* hexagonal Co3Au3Sn2 in P-6m2, No. 187, biaxially strained by +3% in the (0001) plane: PW91 magnetization M 0.42 μB per atom
* CoRuNi in P3m1: revPBE (remark: doubtful) magnetization M 0.00 μB per atom
* spinel Mg2VO4, under +1.2% shear between [001] and [110]: DFT-LDA magnetization M 0.14 μB per atom
* rhombohedral Ca3BiCoO6 in R-3c, No. 167: PBE+U magnetization M 0.00 μB per atom
* MnTe in I-4m2, at 6 GPa: GGA-PBEsol magnetization M 0.00 μB per atom
* TiVO4 in Pmn21: GGA-PBE magnetization M 0.17 μB per atom
* tetragonal TiNbO4 in I-4m2, No. 119: GGA-PBEsol magnetization M 0.10 μB per atom
* tetragonal Mn2ZnAl in P4/mmm, No. 123, uniaxial strain ∥ [001]: +1.6%, transverse dimensions constant: GGA-PBE magnetization M 1.28 μB per atom
* CrSe2O6 in P21/c: GGA-PBE magnetization M 0.22 μB per atom
* hexagonal CoVS2Se2 in P-6m2, No. 187: PBE+D3(BJ) magnetization M 0.14 μB per atom
* Co5Ge2Si3 in P4/mmm, +1% biaxial strain in the (001) plane, other dimensions held: GGA-PBE magnetization M 0.31 μB per atom
* trigonal ordered PtReS3.5Se0.5 in P3m1, No. 156: GGA-PBE magnetization M 0.02 μB per atom
* CrMnTe2 in P-3m1: AM05 magnetization M 1.77 μB per atom
* orthorhombic Tl4MnInF9 in Pmc21, No. 26: r²SCAN magnetization M 0.33 μB per atom
* LiMnPO4 in Pnma: GGA-PBEsol (remark: not the ground state) magnetization M 0.71 μB per atom
* tetragonal FeCo7 in P4/mmm, No. 123: GGA-PBE magnetization M 1.76 μB per atom
* TiNbCrN3 in P-3m1, P-3m1 order with 33% unlike pairs: GGA-PBEsol magnetization M 0.31 μB per atom
* monoclinic Ca3MnGe2O8 in C2/c, No. 15: r²SCAN magnetization M 0.36 μB per atom
* hexagonal LiCo6Bi4 in P-6m2, No. 187: GGA-PBEsol magnetization M 0.39 μB per atom
* tetragonal MnFe2Pd9 in P4/mmm, No. 123, keeping the MnFe2Ni9 lattice: AM05 magnetization M 1.01 μB per atom
* monoclinic NiPS3 in C2/m, No. 12, biaxially strained by -1% in the (001) plane: HSE magnetization M 0.00 μB per atom
* hetaerolite (ZnMn2O4), ε_[001] = -1.2%, uniaxial: GGA-PBE (remark: not the ground state) magnetization M 1.14 μB per atom
* trigonal TiSn in P-3m1, No. 164: GGA-PBEsol magnetization M 0.50 μB per atom
* tetragonal ErCoAgB2 in I-4m2, No. 119: PBEsol+SOC magnetization M 0.50 μB per atom
* cubic FeAu7 in Im-3m, No. 229: GGA-PBE magnetization M 0.41 μB per atom
* HfTiMoS6, sheet, on the lattice of HfSnMoS6: GGA-PBE magnetization M 0.22 μB per atom
* rhombohedral Mn3ZnO4 in R-3m, No. 166: GGA-PBE magnetization M 1.77 μB per atom
* tetragonal ordered W0.5Mo0.5VO5 in P-4, No. 81: GGA-PBEsol (remark: doubtful: the k-mesh, or the interpolation on it, may be too coarse) magnetization M 0.13 μB per atom
* rhombohedral Sr3RuFeO6 in R-3c, No. 167: r²SCAN magnetization M 0.55 μB per atom
* monoclinic CrBr2 in C2/m, No. 12, external pressure of 1.5 GPa: LDA (VWN) (remark: not the ground state) magnetization M 1.33 μB per atom
* NbFe6Pb6 in P6/mmm: GGA-PBE magnetization M 1.16 μB per atom
* monoclinic VBrCl in Cm, No. 8, external pressure of 0.5 GPa: PBE0 magnetization M 0.00 μB per atom